Ag2ZnSiSe4 in Pc, (010) surface by r2SCAN+rVV10 -> surface energy 0.32 J/m²
Sc₅HfC₄ in C2/m, (100) surface plane by r2SCAN+rVV10 -> surface energy 1.27 J/m²